First-principles data

Crystal & Symmetry & Functional & Result \\
\hline
Fe4Mo & I4/m, no. 87 & DFT-r2SCAN & Mo local moment -0.64 μB; Fe local moment 2.58 μB \\
CrB2F8 & C2/c, no. 15 & r2SCAN+U & Cr local moment 3.20 μB \\
PuFeAcO6 & P312, no. 149 & r2SCAN+U & Fe local moment 3.98 μB; Pu local moment 2.16 μB \\
In3IrTi12 & P4/mmm, no. 123 & DFT-r2SCAN & Ir local moment -0.13 μB \\
Mo2NbTi6 & P-3m1, no. 164 & DFT-r2SCAN & Nb local moment -0.33 μB; Mo local moment -0.14 μB \\
PaHICl & R3m, no. 160 & r2SCAN+rVV10 & Pa local moment 1.18 μB; H local moment 0.03 μB \\
NaCe(CO3)2 & Pmc21 & r2SCAN+U & Ce local moment 0.96 μB \\
Ba12Pd6Ag & Im-3 & DFT-r2SCAN & Ba local moment 0.04 μB \\
K2Cu3RuF12 & R-3m & r2SCAN+U & Ru local moment 1.19 μB \\
EuCs2Br4 & I4/mmm, no. 139 & r2SCAN+rVV10 & Eu local moment 6.87 μB \\
Co2Pt & Pnma & DFT-r2SCAN & Pt local moment 0.34 μB \\
W2CuEuO8 & P-1, no. 2 & r2SCAN+U & Eu local moment 6.21 μB; Cu local moment -0.26 μB \\
CrFeP2 & Pmn21 & DFT-r2SCAN & Cr local moment 1.88 μB; Fe local moment 1.39 μB \\
PuCsF4 & Pnma, no. 62 & r2SCAN+U & Pu local moment 4.38 μB \\
Au2MnMg & Fm-3m, no. 225 & DFT-r2SCAN & Mn local moment 4.23 μB; Au local moment 0.04 μB \\
IrCo2Cr & Cmcm, no. 63 & DFT-r2SCAN & Cr local moment -2.68 μB; Co local moment 1.76 μB; Ir local moment 0.54 μB \\
RuBa2Li2O6 & C2/m, no. 12 & DFT-r2SCAN & Ru local moment 1.08 μB \\
PdCuF4 & P21/c, no. 14 & DFT-r2SCAN & Cu local moment 0.71 μB; Pd local moment 0.05 μB \\
Co2Fe & Cmcm, no. 63 & DFT-r2SCAN & Fe local moment 2.95 μB \\
OsCa3Na3O8 & R-3m, no. 166 & DFT-r2SCAN & Os local moment 0.44 μB \\
IrSrF6 & Fm-3m, no. 225 & DFT-r2SCAN & Ir local moment 0.52 μB \\
AlCoLa4 & F-43m, no. 216 & DFT-r2SCAN & Co local moment 0.41 μB \\
CoMnP6 & C2/m, no. 12 & DFT-r2SCAN & Mn local moment 2.08 μB; Co local moment -0.14 μB \\
Pt8PdRh4 & C2/m, no. 12 & DFT-r2SCAN & Pd local moment 0.32 μB \\
K3Cu2InF9 & C2/m & DFT-r2SCAN & Cu local moment 0.42 μB \\
C12H8CuN10 & P21/c, no. 14 & r2SCAN+rVV10 & Cu local moment 0.69 μB \\
CoNiGa3 & P2/m & DFT-r2SCAN & Co local moment 0.26 μB \\
RhCuLi2F8 & Cmmm, no. 65 & DFT-r2SCAN & Cu local moment 0.84 μB; Rh local moment 0.49 μB \\
Pt2Rh5Ni5 & C2/m, no. 12 & DFT-r2SCAN & Pt local moment 0.41 μB \\
CrMgKBr6 & P-31c, no. 163 & r2SCAN+U+rVV10 & Cr local moment 2.91 μB \\
K3CrNp3S8 & R-3m & r2SCAN+rVV10 & Cr local moment 2.98 μB; Np local moment 3.40 μB \\
Cu4Pd7Rh & P-1, no. 2 & DFT-r2SCAN & Rh local moment 0.69 μB \\